First-principles data

According to DFT (r2SCAN), neutral hydrogen in an interstitial position in cubic VF3 (#221) (32-atom cell, F-rich) (remark: doubtful) has an energy of formation of 2.32 eV.
At the r²SCAN+D4 level, neutral phosphorus on the indium site (site 2 of 8) in rhombohedral ordered InP0.375As0.625 (#160) (48-atom cell, from the pure elements) (remark: doubtful: it includes the strain energy of another functional's geometry) shows an energy of formation of 2.66 eV.
At the mBEEF level, neutral gold on the copper site in cubic LaAuCu4 (#216) (24-atom cell, from the pure elements) (remark: doubtful: it includes the strain energy of another functional's geometry) shows an energy of formation of -0.66 eV.
According to MACE-MPA-0 (machine-learned potential), a neutral Y vacancy in Y3Ir2In4 (P-6) (27-atom cell, from the pure elements) has an energy of formation of 3.01 eV.
According to r²SCAN-L, neutral lanthanum on the cobalt site in tetragonal LaRuCoB2 (#119) (25-atom cell, from the pure elements) (remark: doubtful: it includes the strain energy of another functional's geometry) has an energy of formation of 5.23 eV.
According to DFT (r2SCAN), a neutral As-on-Zn antisite in ZnAs2 (I4122) (24-atom cell, Zn-rich) (remark: doubtful) has an energy of formation of 2.48 eV.
At the hybrid DFT (HSE06) level, neutral selenium on the bismuth site (site 2 of 2) in monoclinic Bi2Se3 (#11) (40-atom cell, Se-rich) (remark: doubtful: it includes the strain energy of another functional's geometry) shows an energy of formation of 1.31 eV.
According to DFT (r2SCAN), a neutral iron-site vacancy in hexagonal Fe3GaGe2 (#191) (36-atom cell, from the pure elements) has an energy of formation of 1.25 eV.